Formula & Symmetry & System & Theory & Remark & Surface energy [J/m²] \\
\hline
orthorhombic Ba-Pt-Cu compound Ba$_2$Pt$_2$Cu & Cmce, #64 & (021) surface & DFT-r2SCAN & - & 0.59 \\
monoclinic Ba$_3$Ta$_5$N$_{10}$ (barium tantalum nitride) & Cm, #8 & (010) surface & DFT-PBE & perhaps lowered by a distortion & 0.98 \\
orthorhombic Li$_4$La$_3$Ge$_4$ (lithium lanthanum germanide) & Immm, #71 & (110) surface & DFT-PBE & - & 0.88 \\
tetragonal Mg-Ir-Pt compound MgIrPt$_2$ & P4/mmm, #123 & (101) surface & DFT-r2SCAN & - & 1.99 \\
rhombohedral Pb$_2$BiTe$_4$ (lead bismuth telluride) & R$\bar{3}$m, #166 & (10$\bar{1}$7) surface & DFT-r2SCAN & - & 0.18 \\
monoclinic Th$_3$AsO$_5$ & C2/m, #12 & (001) surface & r²SCAN+rVV10 & - & 1.52 \\
cubic YOF & F$\bar{4}$3m, #216 & (211) surface & DFT-r2SCAN & - & 1.24 \\
rhombohedral BiSCl & R$\bar{3}$m, #166 & (10$\bar{1}$4) surface & r²SCAN+rVV10 & perhaps lowered by a distortion & 0.29 \\
hexagonal La-Ni-Ir-Al compound La$_3$Ni$_2$IrAl$_3$ & P$\bar{6}$2m, #189 & (21$\bar{3}$1) surface, spin-paired calculation & DFT-r2SCAN & - & 1.19 \\
cubic Sr-Ir compound SrIr$_2$ & Fd$\bar{3}$m, #227 & (111) surface, alternative slab cut & DFT-r2SCAN & - & 1.36 \\
Heusler Ru2TaGa & Fm-3m & (110) surface & DFT-r2SCAN & - & 2.70 \\
cubic Pa-Os compound PaOs & Pm$\bar{3}$m, #221 & (210) surface & DFT-PBE & perhaps lowered by a distortion & 1.15 \\
ZrBe2 & P6/mmm & (11-22) surface & DFT-r2SCAN & - & 2.16 \\
hcp Re & - & (0001) surface & DFT-PBE & - & 2.64 \\
monoclinic BaW$_2$S$_7$ (barium tungsten sulfide) & C2, #5 & (001) surface & r²SCAN+rVV10 & - & 0.09 \\
cubic La-Rh compound LaRh & Pm$\bar{3}$m, #221 & (110) surface & r²SCAN+rVV10 & - & 1.02 \\
hexagonal CuMo$_2$N$_3$ (copper molybdenum nitride) & P$\bar{6}$m2, #187 & (0001) surface & r²SCAN+rVV10 & - & 2.66 \\
tetragonal BaRhIrSb$_2$ (barium rhodium iridium antimonide) & I$\bar{4}$m2, #119 & (001) surface & r²SCAN+rVV10 & - & 0.69 \\
Zr5Ir3Si & P63/mcm & (10-10) surface & DFT-r2SCAN & - & 1.71 \\
trigonal Ba-Sc-Cu compound Ba$_2$Sc$_4$Cu$_{11}$ & P$\bar{3}$m1, #164 & (0001) surface & DFT-r2SCAN & - & 0.16 \\
monoclinic Mg$_2$CoNi$_2$Si (magnesium cobalt nickel silicide) & C2/m, #12 & (001) surface & DFT-r2SCAN & - & 1.85 \\
Pt2TiSn & Fm-3m & (111) surface, another cut & r²SCAN+rVV10 & perhaps lowered by a distortion & 1.38 \\
SrRhGe3 & I4mm & (101) surface & DFT-r2SCAN & - & 1.01 \\
AcRhSi & P213 & (110) surface & DFT-r2SCAN & - & 1.23 \\
tetragonal CsRu$_2$P$_2$ (cesium ruthenium phosphide) & I4/mmm, #139 & (001) surface, alternative slab cut & r²SCAN+rVV10 & - & 0.75 \\
LaNi2P2 & I4/mmm & (101) surface, no spin & DFT-PBE & - & 1.00 \\
brannerite-type V$_2$ZnO$_6$ & - & (201) surface & r²SCAN+rVV10 & - & 0.70 \\
tetragonal Na-Mg-Hf-Tc compound Na$_2$Mg$_2$Hf$_6$Tc$_5$ & I4/mmm, #139 & (001) surface & r²SCAN+rVV10 & - & 0.31 \\
trigonal KTh$_2$N$_3$ (potassium thorium nitride) & P$\bar{3}$m1, #164 & (0001) surface & r²SCAN+rVV10 & - & 0.75 \\
tetragonal RaAl$_2$Ge$_2$ (radium aluminum germanide) & I4/mmm, #139 & (102) surface & DFT-r2SCAN & - & 0.63 \\
tetragonal Pt-Be compound PtBe & P4/mmm, #123 & (100) surface & DFT-PBE & - & 1.82 \\
trigonal CaAl$_2$Si$_2$ (calcium aluminum silicide) & P$\bar{3}$m1, #164 & (01$\bar{1}$1) surface & r²SCAN+rVV10 & - & 0.82 \\